DFT results

| Crystal | Space group | System | Theory | Remark | Result | measured |
|---|---|---|---|---|---|---|
| CrFCl$_2$ | Immm | ε$_{biax}$ = +1% in the (001) plane | vdW-DF-C09 | doubtful | directional harmonic mean hole mass ⟨1/m$_h$*⟩⁻¹ 2.639 m_0 | - |
| 8H-zinc sulfide | - | - | GGA-PBEsol | - | directional harmonic mean hole mass ⟨1/m$_h$*⟩⁻¹ 0.388 m_0 | ZnS (phase not stated): hole mass = 0.58 m_e (300 K, zincblende and wurtzite not distinguished) |
| C$_3$H$_4$I$_2$O$_2$ | P2$_1$/c | - | DFT-LDA | - | directional harmonic mean hole mass ⟨1/m$_h$*⟩⁻¹ 2.618 m_0 | - |
| zinc aluminate spinel | Fd-3m | - | GLLB-SC | doubtful | directional harmonic mean hole mass ⟨1/m$_h$*⟩⁻¹ 1.055 m_0 | - |
| K$_3$AsP$_2$ | C2/c | - | HSE06 hybrid DFT | doubtful | directional harmonic mean hole mass ⟨1/m$_h$*⟩⁻¹ 2.278 m_0 | - |
| LiYbTe2 | Imma | - | GGA-PBEsol | - | directional harmonic mean hole mass ⟨1/m$_h$*⟩⁻¹ 0.290 m_0; G$_{Hill}$ 27.69 GPa; Hill-averaged Young's modulus 68.86 GPa; energy relative to the ordered R-3m structure 47.48 meV/atom; Poisson's ratio (Voigt–Reuss–Hill average) 0.243; longitudinal sound speed in the polycrystalline material 3.466 km/s | - |
| B2 barium sulfide | - | under an applied pressure of 1.5 GPa | r2SCAN meta-GGA | doubtful | directional harmonic mean hole mass ⟨1/m$_h$*⟩⁻¹ 0.475 m_0 | - |
| CeNF | R-3m | strained +5.4% in shear between [1-100] and [0001] | r2SCAN meta-GGA | doubtful | directional harmonic mean hole mass ⟨1/m$_h$*⟩⁻¹ 1.406 m_0 | - |
| lutetium hafnate (Lu$_2$Hf$_2$O$_7$) | C2/m | - | MGGAC | - | directional harmonic mean hole mass ⟨1/m$_h$*⟩⁻¹ 1.797 m_0 | - |
| C$_{26}$H$_{18}$Se$_2$ | P-1 | under an applied pressure of 1 GPa | r2SCAN+D3(BJ) | doubtful: two programs disagree under rVV10 | directional harmonic mean hole mass ⟨1/m$_h$*⟩⁻¹ 3.196 m_0 | - |
| ZrHf$_2$SiO$_8$ | Cmm2 | - | r2SCAN meta-GGA | - | directional harmonic mean hole mass ⟨1/m$_h$*⟩⁻¹ 2.177 m_0 | - |
| tantalum dioxide (TaO$_2$) | I4$_1$/a | strained +1.5% in shear between [110] and [001] | r2SCAN meta-GGA | - | directional harmonic mean hole mass ⟨1/m$_h$*⟩⁻¹ 2.542 m_0; total energy per atom referenced to zero strain 0.861 meV/atom; τ$_{shear}$ 1.556 GPa | - |
| HgRbK$_3$P$_2$ | R3m | - | GGA-PBEsol | - | directional harmonic mean hole mass ⟨1/m$_h$*⟩⁻¹ 2.039 m_0 | - |
| ordered Sr$_5$N$_2$Se$_{0.5}$S$_{1.5}$ | P1 | ε$_{biax}$ = -1% in the (010) plane | GGA-PBEsol | - | directional harmonic mean hole mass ⟨1/m$_h$*⟩⁻¹ 1.795 m_0; total energy per atom referenced to zero strain 1.638 meV/atom; ⟨σ$_∥$⟩ (tension positive) -1.076 GPa | - |
| Al7NAs6 | R3m | - | r2SCAN meta-GGA | - | directional harmonic mean hole mass ⟨1/m$_h$*⟩⁻¹ 0.316 m_0 | - |
| copper aluminum ditelluride (CuAlTe$_2$) | Pm | - | r2SCAN+D3(BJ) | - | directional harmonic mean hole mass ⟨1/m$_h$*⟩⁻¹ 0.349 m_0; G$_{Hill}$ 10.57 GPa; Hill-averaged Young's modulus 27.72 GPa; Poisson's ratio (Voigt–Reuss–Hill average) 0.312 | - |
| C$_7$H$_8$O$_2$Te | P-1 | - | r2SCAN+D3(BJ) | doubtful | directional harmonic mean hole mass ⟨1/m$_h$*⟩⁻¹ 2.273 m_0 | - |
| CrRbS$_2$O$_8$ | P-3 | - | r2SCAN meta-GGA | doubtful | directional harmonic mean hole mass ⟨1/m$_h$*⟩⁻¹ 7.769 m_0 | - |
| RbAuCl4 | C2/c | - | GGA-PBEsol | doubtful | directional harmonic mean hole mass ⟨1/m$_h$*⟩⁻¹ 3.030 m_0 | - |
| H$_3$GaNF$_3$ | Aem2 | - | GGA-PBEsol | doubtful | directional harmonic mean hole mass ⟨1/m$_h$*⟩⁻¹ 4.261 m_0 | - |
| C$_6$H$_8$N$_2$O$_2$Se | P2$_1$/c | in the C$_6$H$_8$N$_2$O$_2$S lattice | HISS | doubtful | directional harmonic mean hole mass ⟨1/m$_h$*⟩⁻¹ 4.328 m_0 | - |
| β-acetonitrile (C2H3N) | Cmc21 | at 3 GPa | PBEsol+D3 | - | directional harmonic mean hole mass ⟨1/m$_h$*⟩⁻¹ 1.505 m_0 | - |
| BaSbO$_3$ | C2/m | - | r2SCAN meta-GGA | doubtful | directional harmonic mean hole mass ⟨1/m$_h$*⟩⁻¹ 0.604 m_0 | - |
| K$_2$CaSe$_2$ | P-3m1 | ε$_{biax}$ = +1.6% in the (10-10) plane | PBEsol+D3(BJ) | doubtful | directional harmonic mean hole mass ⟨1/m$_h$*⟩⁻¹ 2.305 m_0 | - |
| Na2SeO4 | Cmcm | +1.5% uniaxial strain along [010], other dimensions held | r2SCAN meta-GGA | - | directional harmonic mean hole mass ⟨1/m$_h$*⟩⁻¹ 3.245 m_0; total energy per atom referenced to zero strain 0.920 meV/atom; stress along the uniaxial loading direction (positive for tension) 1.192 GPa | - |
| Sc$_2$S$_2$Te | Immm | - | rSCAN | - | directional harmonic mean hole mass ⟨1/m$_h$*⟩⁻¹ 0.288 m_0 | - |
| AlBNP | C2/m | - | r2SCAN+rVV10 | - | directional harmonic mean hole mass ⟨1/m$_h$*⟩⁻¹ 0.709 m_0; G$_{Hill}$ 61.05 GPa; Hill-averaged Young's modulus 156.9 GPa; Poisson's ratio (Voigt–Reuss–Hill average) 0.285 | - |
| AuKTeSe$_2$ | C2/c | - | OFR2 | - | directional harmonic mean hole mass ⟨1/m$_h$*⟩⁻¹ 0.525 m_0 | - |
| PdRuHf$_2$P$_2$ | P-4m2 | - | GGA-PBEsol | - | directional harmonic mean hole mass ⟨1/m$_h$*⟩⁻¹ 0.614 m_0; G$_{Hill}$ 52.91 GPa; Hill-averaged Young's modulus 143.9 GPa; elastic tensor component C$_{11}$ 257.6 GPa; elastic tensor component C$_{12}$ 115.8 GPa | - |
| NaAlAg<sub>2</sub>Cl<sub>6</sub> | R3, #146 | at 6 GPa | HLE17 | - | directional harmonic mean hole mass ⟨1/m$_h$*⟩⁻¹ 2.850 m_0 | - |
| ordered AlAs$_{0.75}$Sb$_{0.25}$ | R3m | under uniaxial strain of -1% in the [0001] direction | LAK | - | directional harmonic mean hole mass ⟨1/m$_h$*⟩⁻¹ 0.284 m_0; total energy per atom referenced to zero strain 1.044 meV/atom; stress along the uniaxial loading direction (positive for tension) -1.323 GPa | - |
| La$_2$CCl$_2$ | P-3m1 | in the Gd$_2$CCl$_2$ lattice | r2SCAN+D3(BJ) | - | directional harmonic mean hole mass ⟨1/m$_h$*⟩⁻¹ 1.799 m_0 | - |